Computed values

*AlH3I → *AlH3 + *I over Cu(111)
functional: r2SCAN+rVV10//rev-vdW-DF2
remark: the same calculation in rev-vdW-DF2 missed its lab check; a bond is so stretched that an adsorbate may be little more than its pieces
forward activation barrier from the adsorbed reactant: 0.14 eV